diamond cubic elemental silicon, interstitial Y, charge 0, spin 3/2, about Td symmetry, nucleus: Si with 4 Si at 2.33 to 2.35 Å, 4.56 Å from the atom with the most spin, mean of 12 alike | DFT-HSE06 (remark: the ground state is unsure; probably depends on the cell's size; the isotropic part lacks core polarization) | principal ²⁹Si hyperfine value (smallest in size): -7.71 MHz | principal ²⁹Si hyperfine value (middle in size): -7.83 MHz | principal ²⁹Si hyperfine value (largest in size): -7.88 MHz